[r²SCAN] ordered NbW0.5Mo0.5Si4 in Cmm2, No. 35, Va_Si^× (next to 1 Mo, 1 Nb, 5 Si and 3 W), 36-atom cell, from the pure elements: formation energy = 2.99 eV
[r²SCAN] B2 RhAl in Pm-3m, Co substituting for Rh, 1 in 16: substitution energy = 1.42 eV
[GGA-PBEsol] Ca2 Cu1 Pd2 in Fdd2, No. 43: formation energy = -0.52 eV/atom
[vdW-DF2] Cd1 Pb3 S5 Sn1 in R3m, No. 160, (11-20) facet, 8.2 Å film (remark: doubtful: it includes the strain energy of another functional's geometry): surface energy = 0.23 J/m2